First-principles data

SnSiGe2 (Pmc21), (010) surface, 7.1 Å film, hydrogen-capped; HISS; electron affinity 3.4 eV